tetragonal GaBP2 in P-4m2 | DFT (r2SCAN) | crystallographic density Dx 3.78 g cm⁻³ | energy above the convex hull of competing phases 234 meV/atom | E_coh per atom 4.22 eV/atom
triclinic sodium bismuth tungstate in P-1 | DFT (r2SCAN) | pressure coefficient of the mean refractive index 17.41 10⁻³ per GPa | max. stress optical coefficient (SOC) 15.58 per TPa | maximum M2 (longitudinal acoustic mode) 24.57 10⁻¹⁵ s³/kg | max. Brillouin FOM (n⁷p²/ρv) 447.6 10⁻⁹ m² s/kg
rhombohedral Fe3Ni2 in R-3m | G0W0@PBEsol | electron lifetime at 2 eV (G0W0 on PBEsol) 2.4 fs | electron IMFP at 2 eV from PBEsol-based G0W0 0.9 nm | electron IMFP at 5 eV from PBEsol-based G0W0 1.1 nm | hole lifetime at 2 eV (G0W0 on PBEsol) 2.3 fs | PBEsol+G₀W₀ inelastic mean free path (IMFP) of 2 eV holes 0.4 nm | majority-to-minority electron IMFP ratio λ↑/λ↓ at 2 eV from G₀W₀ with a PBEsol starting point 29.3
Si2TeS in P1, temperature: 900, bands: hse06, carriers: holes, doping: 19 | strained cells' levels (r²SCAN, without spin-orbit coupling) | DP constant for holes 2.5 eV
rhombohedral CaGd2ThAs4 in R-3m | r²SCAN+rVV10 | magnetization M 0.00 μ_B/atom
rhombohedral CrSiS3 in R-3, temperature: 300 | Boltzmann equation in r²SCAN+rVV10 (remark: without scattering by spins) | isotropically averaged lattice contribution to the thermal conductivity at 300 K (vdW-corrected r2SCAN) 32.5 W m⁻¹ K⁻¹ | worst-direction phonon thermal conductivity kph at 300 K (Boltzmann transport, r2SCAN) 2.96 W m⁻¹ K⁻¹ | κL,max/κL,min at 300 K (r2SCAN, BTE) 15.97
rhombohedral MgGeTe2 in R-3m | r²SCAN+rVV10 | E_f -0.47 eV/atom
rhombohedral CuBe4CoO6 in R-3m | r²SCAN+U | magnetization M 0.00 μ_B/atom